Formula & Case & Method & Remark & Electric quadrupole coupling constant C_Q of the O-17 nucleus [MHz] \\
\hline
amorphous InGaZnO4 (cooled at 3 K/ps) & O atom (bonded to 1 In, 1 Ga and 1 Zn; to 2 In, 1 Ga and 1 Zn without the defect; 3.58 Å from the defect) at an O vacancy (charge +2; the missing O was bonded to 1 In, 1 Ga and 1 Zn; nearest metals Zn at 2.3 Å, Zn at 2.8 Å, Ga at 3.0 Å, Ga at 3.0 Å and In at 3.2 Å) & LAK on r2SCAN geometries & such values missed their lab check; a learned potential made the glass & 3.43 \\